First-principles data

ZrRuAl2 (space group F-43m) by LDA → bulk modulus B0 167 GPa
CaLaCu2As2 (space group P-3m1) by PBEsol → bulk modulus B0 81 GPa
Mo3Cu2 (space group I4/mmm) by PBEsol → bulk modulus B0 227 GPa
Ga3Al2AsBi4 (space group Imm2) by PET-OMat-S (machine-learned potential) → bulk modulus B0 39 GPa
Na2Al2S3Se (space group C2) by PBEsol → bulk modulus B0 34 GPa
Ga2In2Te5Se (space group Cm) by PET-OMat-S+D3(BJ) (machine-learned potential) → bulk modulus B0 29 GPa
AlB2N2P (space group P3m1) by rVV10 → bulk modulus B0 88 GPa
V5Mo3 (space group Cmmm) by PBEsol → bulk modulus B0 228 GPa
YAlSi2O7 (space group C2) by MACE-MPA-0 (machine-learned potential) → bulk modulus B0 155 GPa
Zn4SSe2Te (space group P-4m2) by PET-MAD-S 1.6 (machine-learned potential) → bulk modulus B0 60 GPa
PbCdSSe (space group R3m) by PET-MAD-S 1.6 (machine-learned potential) → bulk modulus B0 61 GPa
Ti3TeS5 (space group Cm) by r2SCAN+D3(BJ) → bulk modulus B0 40 GPa
half-Heusler LaPdBi by PET-OMAD-S (machine-learned potential) → bulk modulus B0 65 GPa
LaSc5Al4 (space group P4/mmm) by PET-OMat-S (machine-learned potential) → bulk modulus B0 57 GPa
AgZn2AlSe4 (space group I-42m) by PBEsol → bulk modulus B0 64 GPa
In5As4Sb (space group R3m) by LDA → bulk modulus B0 56 GPa
In2GaN3 (space group Pm) by PBEsol → bulk modulus B0 148 GPa
SrMg2Sn2 (space group I4/mmm) by PET-OMAD-S (machine-learned potential) → bulk modulus B0 39 GPa
NbMo2Ir (space group Ama2) by PBEsol → bulk modulus B0 280 GPa
Sr2ZnAsBi (space group Cmc21) by PET-OMat-S (machine-learned potential) → bulk modulus B0 33 GPa
YScP2 (space group P4/mmm) by LDA → bulk modulus B0 101 GPa
In4PAs3 (space group I-42m) by PET-OMAD-S (machine-learned potential) → bulk modulus B0 55 GPa
Al3Ga2Sb2As3 (space group Cm) by PET-OMAD-S (machine-learned potential) → bulk modulus B0 59 GPa
Cd4MgS4Te (space group I-4m2) by PET-MAD-S 1.6 (machine-learned potential) → bulk modulus B0 54 GPa